Calculated properties

At the HSE06 level, BiOF (F-43m) shows a net magnetic moment of 0.00 μB/atom.